crystal & case & theory & remark & binding energy Eb of the cobalt 2p3/2 level with respect to the Fermi energy after calibration to one experimental line [eV] \\
\hline
bare CoSi2(111), ending in a Si-Co-Si trilayer & surface Co atom (bonded to 7 Si, and to S of the adsorbate; 0.3 Å below the adsorbate-free surface's top heavy atom) beside intact adsorbed MeSH, coverage 0.91 per nm² & RPBE ΔSCF on r²SCAN+rVV10 geometries & its lab check passed, but had no case like this; its calibration, in a metal, may not carry over & 778.45 \\